Sc4ZnC2Bi (P-6m2) / MACE-MPA-0 (machine-learned potential) / elastic stiffness constant C$_{44}$ 39.75 GPa / Poisson's ratio (Voigt–Reuss–Hill average) 0.249 / polycrystalline longitudinal elastic wave velocity v$_{l}$ 4.958 km/s / isotropic aggregate V$_{S}$ 2.867 km/s / Debye temperature from elastic wave velocities 359.9 K